Compound  Space group  Method  Calculated minimum vertical gap between the valence and conduction bands [eV]
AcCuNb2O7  I-4m2  DFT-HSE06  1.06